First-principles data

Compound, System, Method, Remark, "Vacancy-mechanism activation energy referenced to Ta self-diffusion, ΔEm − Eb with Eb positive for attraction [eV]"
Mo on Ta's site in amorphous Ni50Ta50, mean over sites, r2SCAN meta-GGA, this method missed its lab check; a learned potential made the glass; only 2 sites gave a value; sites were chosen for an easy hop of the host's atom, 0.60
Ir on Ta's site in amorphous Ru50Ta50, mean over sites, PBEsol on r²SCAN geometries, the same calculation in r2SCAN missed its lab check; a learned potential made the glass; only 1 site gave a value; sites were chosen for an easy hop of the host's atom, 0.43
substitutional rhenium on an tantalum site in a-Ru50Ta50, "mean across local environments, one per site", r2SCAN meta-GGA, this method missed its lab check; a learned potential made the glass; only 1 site gave a value; sites were chosen for an easy hop of the host's atom, 0.16
substitutional germanium on an tantalum site in a-Ru50Ta50, "mean across local environments, one per site", PBEsol on r²SCAN geometries, the same calculation in r2SCAN missed its lab check; a learned potential made the glass; only 1 site gave a value; sites were chosen for an easy hop of the host's atom, -1.22
substitutional silver on an tantalum site in a-Ta50N32O18, "mean across local environments, one per site", RPBE on r²SCAN geometries, not checked against measurements; a learned potential made the glass; some hops differ from the host atom's; only 2 sites gave a value; sites were chosen for an easy hop of the host's atom, -0.83
Mo on Ta's site in amorphous Cu50Ta50, mean over sites, PBEsol on r²SCAN geometries, the same calculation in r2SCAN missed its lab check; a learned potential made the glass; some hops don't start from their lowest state; only 2 sites gave a value; sites were chosen for an easy hop of the host's atom, 0.61
substitutional molybdenum on an tantalum site in a-Ru50Ta50, "mean across local environments, one per site", RPBE on r²SCAN geometries, the same calculation in r2SCAN missed its lab check; a learned potential made the glass; only 2 sites gave a value; sites were chosen for an easy hop of the host's atom, 0.30
substitutional tin on an tantalum site in a-Cu50Ta50, "mean across local environments, one per site", PBEsol on r²SCAN geometries, the same calculation in r2SCAN missed its lab check; a learned potential made the glass; only 2 sites gave a value; sites were chosen for an easy hop of the host's atom, -0.55